r2SCAN + harmonic transition-state theory run on a C dangling bond (backed by three Si) near the interface of SiO2 on the polar faces of 4H-SiC, 0.8 Å into the 4H-SiC from interface 2, the C face, (000-1), of 4H-SiC against SiO2, total charge 0, reaction: C-H + H2O → C-OH + H2 (remark: one path at one site in one model; a lower spin state wasn't relaxed; only H's modes are counted, with one too many at the saddle; no tunnelling; not checked against measurements) finished: hydrogen/deuterium rate ratio of the forward reaction at 125 °C = 2.6, hydrogen/deuterium rate ratio of the forward reaction at 400 °C = 1.7, ratio of reverse rate constants for H and D, k_r(H)/k_r(D), at 125 °C = 0.6, ratio of reverse rate constants for H and D, k_r(H)/k_r(D), at 400 °C = 0.9